Computed values

[r2SCAN] La₂ZnSnO₆ (R-3): gap slope with pressure = 34.4 meV/GPa, calculated gap slope with log volume = -5.33 eV, calculated least direct gap slope with log volume = -5.30 eV, hydrostatic bulk modulus = 155 GPa
[r2SCAN] BaIr3Sn2 (P6/mmm): plasma frequency = 4.50 eV, rms Fermi velocity = 7.33 ×10⁵ m/s, resistivity times mean free path = 19.7 ×10⁻¹⁶ Ω m², lowest plasma frequency = 2.62 eV, highest plasma frequency = 6.86 eV, resistivity times mean free path along best axis = 9.77 ×10⁻¹⁶ Ω m²
[r2SCAN+rVV10 shifted to the HSE06 gap] Sr2ScGaTe5 (Cmc21): refractive index at 589 nm (along a) = 3.44, refractive index at 589 nm (along b) = 3.17, refractive index at 589 nm (along c) = 3.22
[r2SCAN+U] Cs₂Cu₂IrO₆ (R-3m): reflectance (450 nm) = 20 %, reflectance (550 nm) = 33 %, reflectance (633 nm) = 32 %, reflectance (650 nm) = 34 %
[r2SCAN] Ir₂ZnAl₈ (C2/m): states at the Fermi level per eV per atom of its element (Ir 5d) = 0.16, states at the Fermi level per eV per atom of its element (Zn 3d) = 0.015, states at the Fermi level per eV per atom of its element (Al 3p) = 0.19
[r2SCAN with spin–orbit coupling] C₁₀H₁₀LiNO₃ (C2): valence spin splitting = 0.00 meV, conduction spin splitting = 0.00 meV
[r2SCAN] Hf2Ge (P-62m): permittivity at 633 nm (ε1) = 3.9, permittivity at 633 nm (ε2) = 28
[r2SCAN] Li₂CrHf₂S₆ (C2/m): mean electron mass = 0.92 electron masses
[r2SCAN] Ba₄Sc₃O₁₀ (I4/mmm): log moment slope with log volume = 0.27, hydrostatic bulk modulus = 111 GPa
[r2SCAN+rVV10 shifted to the HSE06 gap] Cs₂LiRuCl₆ (P-3m1): refractive index at 589 nm (across c) = 1.92, refractive index at 589 nm (along c) = 1.88
[r2SCAN] Y2Zr3Si4 (P21/c): mean Bader charge (Y) = 1.58 e, mean Bader charge (Zr) = 1.24 e, mean Bader charge (Si) = -1.72 e
[r2SCAN+rVV10] Rb₂Cd₂USe₄ (C2/m): volume = 29.9 Å³ per atom
[r2SCAN] CaBO₂(OH) (P2₁): field gradient Vzz (Ca) = 2.58 ×10²¹ V/m², field gradient's asymmetry (Ca) = 0.17, quadrupole coupling size (Ca) = 2.54 MHz, highest NQR line (Ca) = 0.543 MHz, field gradient Vzz (H) = 3.65 ×10²¹ V/m², field gradient's asymmetry (H) = 0.11
[r2SCAN] TaCu₂Au₃ (P4/mmm): electrons per atom (filled shells, Ta 5d) = 4.1, band centre from the Fermi level (filled shells, Ta 5d) = -2.55 eV, electrons per atom (filled shells, Cu 3d) = 9.8, band centre from the Fermi level (filled shells, Cu 3d) = -2.56 eV, electrons per atom (filled shells, Au 5d) = 9.7, band centre from the Fermi level (filled shells, Au 5d) = -5.14 eV
[r2SCAN] Ti₃Rh₂Cu (Cmmm): shear modulus = 46.3 GPa, Young's modulus = 128 GPa, Poisson ratio = 0.38, density = 7.84 g/cm³, hydrostatic bulk modulus = 185 GPa, universal anisotropy index = 1.5
[r2SCAN] Zr3Ir2Sn3 (P-62m): states at the Fermi level per eV per atom of its element (Zr 4d) = 0.75, states at the Fermi level per eV per atom of its element (Ir 5d) = 0.60, states at the Fermi level per eV per atom of its element (Sn 5s) = 0.054, states at the Fermi level per eV per atom of its element (Sn 5p) = 0.26
[r2SCAN] Ca2NiPt3Al4 (P-4m2): mean Bader basin volume (Ca) = 13.4 Å³, mean Bader basin volume (Ni) = 19.9 Å³, mean Bader basin volume (Pt) = 34.9 Å³, mean Bader basin volume (Al) = 7.7 Å³
[r2SCAN] NbCrPd₆ (P4/mmm): mean Bader basin volume (Nb) = 12.5 Å³, mean Bader basin volume (Cr) = 11.3 Å³, mean Bader basin volume (Pd) = 16.2 Å³
[r2SCAN] HfZrTiNi₂Pd₂As₄ (Pm): elastic constant (C11) = 204 GPa, elastic constant (C12) = 105 GPa, elastic constant (C13) = 90.7 GPa, elastic constant (C22) = 218 GPa, elastic constant (C23) = 108 GPa, elastic constant (C33) = 253 GPa
[HSE06] SrThCu₂Ge₂ (P-3m1): calculated band gap with spin-orbit coupling = 0.00 eV
[HSE06] K2Ge3Br8 (C2/m): calculated least direct gap = 3.57 eV, calculated band gap with spin-orbit coupling = 3.37 eV
[r2SCAN] FeRhIr₃B₃ (Pmmm): electrons per atom (filled shells, Fe 3d) = 6.5, band centre from the Fermi level (filled shells, Fe 3d) = -3.48 eV, electrons per atom (filled shells, Rh 4d) = 8.2, band centre from the Fermi level (filled shells, Rh 4d) = -3.56 eV, electrons per atom (filled shells, Ir 5d) = 7.8, band centre from the Fermi level (filled shells, Ir 5d) = -4.07 eV
[r2SCAN] BaAgAl (P2₁/c): electrons per atom (filled shells, Ba 5p) = 6.0, band centre from the Fermi level (filled shells, Ba 5p) = -14.04 eV, electrons per atom (filled shells, Ag 4d) = 9.8, band centre from the Fermi level (filled shells, Ag 4d) = -5.28 eV, electrons per atom (filled shells, Al 3p) = 2.8, band centre from the Fermi level (filled shells, Al 3p) = -1.60 eV
[r2SCAN+rVV10] C₁₂H₂₃PSe (P-1): field gradient Vzz (P) = 1.79 ×10²¹ V/m², field gradient's asymmetry (P) = 0.49, field gradient Vzz (Se) = 49.3 ×10²¹ V/m², field gradient's asymmetry (Se) = 0.07